First-principles data

With MACE-MPA-0 (machine-learned potential), we obtain for Ba3ZnO in No. 221 a mean atomic volume of 33.3 A^3/atom.
With PET-OMAD-S (machine-learned potential), we obtain for MgBeSi2As4 in No. 82 a vt (polycrystal) of 3.092 km s⁻¹ and a Debye temperature (elastic) of 371.1 K.
With HSE12, we obtain for ordered Hg0.75Zn0.25Te in No. 38 (at 4 gigapascals) a calculated Eg^dir of 0.915 eV.
With HSE06, we obtain for Pb4CdSTe4 in R3m (+1.2% shear strain between [11-20] and [1-100]) (remark: without LO-TO splitting) a top zone-centre optical mode of 192 1/cm.
With PET-OMAD-S (machine-learned potential), we obtain for PbB2S4 in No. 97 a polycrystalline shear modulus in the Voigt-Reuss-Hill approximation of 27.19 GPa, a modulus of elasticity (Hill average) of 69.55 GPa, a C11 of 78.16 GPa, a C12 of 36.20 GPa, a C13 of 24.20 GPa and a C33 of 161.6 GPa.
Calculations on Ni2Al in No. 36 (at 10 gigapascals) with r²SCAN yield a largest Al–ligand distance in the first coordination shell of 2.529 Å and a relative change in volume ΔV/V0 of -4.980 %.
Calculations on L12 FePt3 in Pm-3m (-1.6% biaxial strain in the (001) plane) with r²SCAN (remark: not the ground state; without LO-TO splitting) yield a top zone-centre optical mode of 197 1/cm.
With r²SCAN+D3(BJ), we obtain for Rb2SrCd2O4 in C2/m an average high-frequency dielectric constant of 3.510 and a n_avg (long-wavelength limit, mean over directions) of 1.873.
With GW (G₀W₀@HSE06), we obtain for Mg2CdZn3Te6 in P3m1 a calculated Eg^dir of 2.555 eV.
Calculations on Mg2TaN3 in No. 12 with PBEsol yield a hole effective mass mh* harmonically averaged over directions of 0.503 m0, a polycrystalline shear modulus in the Voigt-Reuss-Hill approximation of 142.8 GPa, a modulus of elasticity (Hill average) of 343.9 GPa, a total energy with respect to the C2/c structure of -28.74 meV per atom and a ν (Hill average) of 0.204.
Calculations on V2AlC MAX phase in No. 194 (ε_[1-100] = +1.5%, uniaxial) with r²SCAN yield a mean atomic volume of 11.9 A^3/atom.
Calculations on CsRbHCl in No. 160 ((0001) in-plane biaxial strain of +0.8%) with LC-ωPBE (remark: without LO-TO splitting) yield a top zone-centre optical mode of 550 1/cm.
When unstrained MnPt3 (Pm-3m) is measured, the ordered moment is 3.6 μB (for Mn). With LDA, we obtain for MnPt3 in Pm-3m (on the lattice of MnFe3) a DOS near EF (about ±0.2 eV) of 1.027 states/eV per atom, an average Fermi velocity of 4.382 10⁵ m/s and a highest spin magnetic moment among all atomic sites of 0.000 μB.
With HSE06, we obtain for In3PTe2 in No. 139 a DOS near EF (about ±0.2 eV) of 0.280 states/eV per atom.
Calculations on B2NP in P-4m2 (-1.2% biaxial strain in the (110) plane) with LDA yield a mean atomic volume of 8.2 A^3/atom.
Calculations on Hf2MoAl3 in R-3m with HSEsol+SOC yield a calculated band gap Eg of 0.00 eV.
With PBEsol, we obtain for Sn2SSe in I41/amd (on the lattice of Pb2SSe) (remark: without LO-TO splitting) a top zone-centre optical mode of 146 1/cm.
With PBEsol+D3, we obtain for Cu2CdGeTe2Se2 in Fmm2 (remark: doubtful: it includes the strain energy of another functional's geometry) a formation energy per atom of -0.18 eV/atom.
Calculations on Sn4MgS5 in R-3m with PBEsol yield a C33 of 93.80 GPa, a C44 of 47.54 GPa, a ν (Hill average) of 0.290, a polycrystalline longitudinal elastic wave velocity vl of 4.641 km s⁻¹, a vt (polycrystal) of 2.524 km s⁻¹ and a Debye temperature (elastic) of 296.5 K.
With PBEsol, we obtain for Li2ZnIn2Se4S in No. 8 a formation energy per atom of -0.82 eV/atom.
With r²SCAN, we obtain for In2Ga2NAs3 in No. 156 a mean atomic volume of 22.6 A^3/atom.
As measured, CuGaTe2 (I-42d) has a band gap of 1.23 eV (chalcopyrite). With Hartree-Fock+SOC, we obtain for chalcopyrite CuGaTe2 in I-42d a calculated band gap Eg of 6.84 eV.
With PBEsol, we obtain for ErCoSi in No. 129 a mean atomic volume of 16.6 A^3/atom.
Calculations on K2TlVSe4 in No. 121 (at 0.5 gigapascals) with RS-DDH yield a calculated Eg^dir of 2.406 eV.
With HSE06, we obtain for Ta3NbHf2C6 in No. 156 a formation energy per atom of -0.87 eV/atom.
With LDA, we obtain for Li2BaCaSb2 in No. 164 an incompressibility of 40 GPa.
Calculations on ordered HgS0.2Se0.8 in No. 82 with PBEsol yield an incompressibility of 53 GPa.
With PET-OMAD-S (machine-learned potential), we obtain for CsAlSi in No. 187 a polycrystalline shear modulus in the Voigt-Reuss-Hill approximation of 19.31 GPa, a modulus of elasticity (Hill average) of 47.57 GPa, a C11 of 86.44 GPa, a C12 of 26.78 GPa, a C13 of 6.68 GPa and a C33 of 39.77 GPa.
With r²SCAN+rVV10, we obtain for CuSn3O4 in No. 38 (keeping the CdSn3O4 lattice) a ⟨dNN⟩ of 2.065 Å and a mean bond length between the Cu site and its 4 nearest neighbours of 1.937 Å.
With PET-OMat-S (machine-learned potential), we obtain for Co3In2Ge in Cmmm a polycrystalline shear modulus in the Voigt-Reuss-Hill approximation of 38.44 GPa, a modulus of elasticity (Hill average) of 104.5 GPa, a ν (Hill average) of 0.359, a polycrystalline longitudinal elastic wave velocity vl of 4.361 km s⁻¹, a vt (polycrystal) of 2.043 km s⁻¹ and a Debye temperature (elastic) of 281.5 K.
Calculations on YSbO3 in No. 160 (at 1.5 gigapascals) with PBEsol yield a calculated band gap Eg of 3.33 eV.
Calculations on A15 Ti3Pd with PET-OMat-S (machine-learned potential) yield a mean atomic volume of 16.2 A^3/atom.